Simulation summary

compound & symmetry & case & theory & remark & result \\
\hline
ZnKCsSiTe$_4$ & #23 & - & PBEsol & doubtful & average high-frequency dielectric constant 6.992; directionally averaged long-wavelength refractive index 2.644 \\
InAlSe2 & Cc & - & evGW@r²SCAN & - & calculated bandgap 2.28 eV \\
ordered Rb$_2$S$_{0.5}$Se$_{0.5}$ & #166 & - & ωB97X & - & calculated bandgap 6.72 eV \\
ordered CdSe$_{0.5}$Te$_{0.5}$ & #122 & under 0.5 GPa & HSE06 & - & ΔV/V -1.089 % \\
IrZrP & #216 & - & PET-OMAD-S (machine-learned potential) & - & shear modulus (VRH average) 51.30 GPa; VRH Young's modulus 142.6 GPa; elastic constant C$_{11}$ 269.0 GPa; elastic constant C$_{12}$ 190.1 GPa; elastic constant C$_{44}$ 61.15 GPa; Poisson's ratio (Voigt–Reuss–Hill average) 0.390 \\
YZrGe & P4/nmm & - & PBEsol & - & B$_0$ 89 GPa \\
NiCuGa2 & I-4m2 & - & PBEsol & - & B$_0$ 145 GPa \\
FeRhCoSi & F-43m & -2% uniaxial strain along [001] & PBEsol & - & volume 11.8 Å^3/atom \\